Computed values

| Compound | Symmetry | System | Method | Remark | Formation energy E_f [eV] |
|---|---|---|---|---|---|
| CdZnC4N4S4 | I-4 | neutral antisite nitrogen on the sulfur sublattice (N(S)), 28-atom supercell, elemental reference states | PBEsol | - | 1.97 |
| Sn2SSe3 | Pm | neutral antisite tin on the sulfur sublattice (Sn(S)), 24-atom supercell, elemental reference states | PBE+D3 | doubtful: it includes the strain energy of another functional's geometry | 1.49 |
| Hf3ZrO8 | I-42m | neutral oxygen-site vacancy (V(O)) (next to 2 Hf), 24-atom supercell, elemental reference states | PBEsol | doubtful: it includes the strain energy of another functional's geometry | 6.31 |
| defect chalcopyrite cadmium gallium telluride | - | neutral gallium-site vacancy (V(Ga)) (site 2 of 2), 35-atom supercell, elemental reference states | SevenNet-0 (machine-learned potential) | - | 1.61 |
| InSb3S6 | Cm | neutral S vacancy (site 1 of 6), 30-atom cell, from the pure elements | PBE+D4 | - | 1.53 |
| CdI2-type tin diselenide | - | neutral native selenium interstitial (Se(i)), 27-site supercell, μ_Sn at the Sn-rich limit | SevenNet-0+D3(BJ) (machine-learned potential) | - | 1.68 |
| In3AsSb2 | P3m1 | neutral antisite arsenic on the antimony sublattice (As(Sb)) (site 1 of 2), 24-atom supercell, elemental reference states | PET-OMat-S (machine-learned potential) | - | -0.21 |
| WGeSi | I4mm | neutral interstitial boron atom (B(i)), 27-atom supercell, elemental reference states | PET-OMat-S (machine-learned potential) | - | 2.81 |
| CSi7 | P-4m2 | neutral silicon-site vacancy (V(Si)) (site 2 of 4), 32-site supercell, μ_C at the C-rich limit | SCAN | doubtful: it includes the strain energy of another functional's geometry | 3.26 |
| CdHgS2 | P-4m2 | neutral antisite mercury on the sulfur sublattice (Hg(S)), 32-atom supercell, elemental reference states | PBE | doubtful: it includes the strain energy of another functional's geometry | 2.81 |
| PbSb2O3S3 | Cm | neutral antimony-site vacancy (V(Sb)), 27-atom supercell, elemental reference states | LDA | doubtful: it includes the strain energy of another functional's geometry | 4.41 |
| HfSeTe | - | neutral Te-on-Se antisite in a sheet, under +4.8% of biaxial strain in its plane, 36-atom cell, from the pure elements | PET-MAD-S 1.6 (machine-learned potential) | - | 0.63 |